Computed values

Compound  Symmetry  Case  Functional  Result
Sc2InAlN4  Pmm2, #25  -  HSE06 hybrid DFT  formation energy -1.22 eV per atom
In2Ga2S3Se  Cm, #8  nanosheet, 1-layer-thick film  HSE06@PBE  calculated minimum vertical band gap 2.879 eV
UPO4Cl  Cmcm, #63  -  r2SCAN meta-GGA  formation energy -2.83 eV per atom
La2Sc  R32, #155  -  rev-vdW-DF2  D(E) averaged from about 0.4 eV below to about 0.4 eV above EF 1.544 states/eV per atom